scalar-relativistic CCSD(T) run on isolated Ga⁰–Sb⁰ atom pair, ΔE = E_pair − ΣE_atom, lowest electronic state identified (remark: not checked against measurements) finished: interatomic potential at 2.4 Å = -1.348 eV
scalar-relativistic r²SCAN run on an isolated pair of neutral Ba and Tl atoms, lowest electronic state found, relative to the separate atoms (remark: not checked against measurements) finished: interatomic potential at 0.9 Å = 597.2 eV, interatomic potential at 1 Å = 378.8 eV, interatomic potential at 1.1 Å = 244.4 eV
scalar-relativistic MP2 run on isolated Zn⁰–Os⁰ atom pair, ΔE = E_pair − ΣE_atom, lowest electronic state identified (remark: not checked against measurements; lacks spin-orbit coupling, which matters here) finished: interatomic potential at 1.6 Å = 10.92 eV, interatomic potential at 1.8 Å = 4.065 eV, interatomic potential at 2 Å = 1.056 eV, interatomic potential at 2.2 Å = -0.102 eV, interatomic potential at 2.4 Å = -0.368 eV
scalar-relativistic ωB97M-V run on an isolated pair of neutral Cr and Ru atoms, lowest electronic state found, relative to the separate atoms (remark: not checked against measurements) finished: interatomic potential at 0.6 Å = 972.0 eV, interatomic potential at 0.7 Å = 529.6 eV, interatomic potential at 0.8 Å = 294.4 eV, interatomic potential at 0.9 Å = 169.3 eV, interatomic potential at 1 Å = 99.12 eV, interatomic potential at 1.1 Å = 57.78 eV
scalar-relativistic CCSD(T) run on isolated Si⁰–Pd⁰ atom pair, ΔE = E_pair − ΣE_atom, lowest electronic state identified (remark: not checked against measurements) finished: interatomic potential at 2 Å = -3.210 eV
scalar-relativistic PBE0 run on isolated He⁰–Os⁰ atom pair, ΔE = E_pair − ΣE_atom, lowest electronic state identified (remark: not checked against measurements) finished: interatomic potential at 0.35 Å = 687.7 eV, interatomic potential at 0.4 Å = 485.4 eV, interatomic potential at 0.45 Å = 348.9 eV, interatomic potential at 0.5 Å = 254.6 eV
scalar-relativistic PBE0 run on an isolated pair of neutral Ge and I atoms, lowest electronic state found, relative to the separate atoms (remark: not checked against measurements) finished: interatomic potential at 0.3 Å = 10083.2 eV, interatomic potential at 0.35 Å = 6820.8 eV, interatomic potential at 0.4 Å = 4803.6 eV, interatomic potential at 0.45 Å = 3379.0 eV, interatomic potential at 0.5 Å = 2434.8 eV, interatomic potential at 0.6 Å = 1368.3 eV
scalar-relativistic r²SCAN run on an isolated pair of neutral Ne and Sn atoms, lowest electronic state found, relative to the separate atoms (remark: not checked against measurements) finished: interatomic potential at 0.5 Å = 987.5 eV, interatomic potential at 0.6 Å = 558.5 eV, interatomic potential at 0.7 Å = 337.1 eV, interatomic potential at 0.8 Å = 215.2 eV, interatomic potential at 0.9 Å = 140.5 eV, interatomic potential at 1 Å = 88.76 eV
scalar-relativistic LDA run on isolated Cs⁰–Hf⁰ atom pair, ΔE = E_pair − ΣE_atom, lowest electronic state identified (remark: not checked against measurements; lacks spin-orbit coupling, which matters here) finished: interatomic potential at 2 Å = 5.745 eV, interatomic potential at 2.2 Å = 2.208 eV, interatomic potential at 2.4 Å = 0.574 eV, interatomic potential at 2.6 Å = -0.202 eV, interatomic potential at 2.8 Å = -0.587 eV, interatomic potential at 3 Å = -0.767 eV
scalar-relativistic Hartree-Fock run on isolated Ne⁰–Zn⁰ atom pair, ΔE = E_pair − ΣE_atom, lowest electronic state identified (remark: not checked against measurements) finished: interatomic potential at 0.45 Å = 807.3 eV, interatomic potential at 0.5 Å = 591.4 eV, interatomic potential at 0.6 Å = 337.3 eV, interatomic potential at 0.7 Å = 205.3 eV, interatomic potential at 0.8 Å = 129.8 eV, interatomic potential at 0.9 Å = 80.58 eV
scalar-relativistic MP2 run on isolated Mo⁰–La⁰ atom pair, ΔE = E_pair − ΣE_atom, lowest electronic state identified (remark: not checked against measurements; less sure, as one determinant describes the pair poorly) finished: interatomic potential at 0.9 Å = 407.0 eV, interatomic potential at 2.2 Å = -1.974 eV
scalar-relativistic r²SCAN run on isolated Li⁰–Lu⁰ atom pair, ΔE = E_pair − ΣE_atom, lowest electronic state identified (remark: not checked against measurements) finished: interatomic potential at 0.125 Å = 9027.5 eV, interatomic potential at 0.15 Å = 6462.8 eV, interatomic potential at 0.2 Å = 3583.7 eV, interatomic potential at 0.25 Å = 2162.8 eV, interatomic potential at 0.3 Å = 1401.4 eV, interatomic potential at 0.35 Å = 954.9 eV